Computed values

crystal  system  theory  remark  d(Hf_ads–O_surf), shortest [angstrom]  d(Cl_ads–Si_surf), shortest [angstrom]  Hf height of the precursor above the pristine layer's top heavy atom [angstrom]  Bader charge of the adsorbate [e]
dried amorphous SiO<sub>2</sub> with 1.4 × 10¹⁴ free OH/cm² and strained, exposed surface Si  HfCl4 adsorbed on a full inhibitor layer of aniline (bound by aniline → C6H6N* + H*; 1.4 per nm²), less one molecule per cell,, 1.45 nm² of surface per supercell  r2SCAN+rVV10  one patch of a glass that a learned potential made; the slab has a lower form  2.14  2.20  0.5  -0.07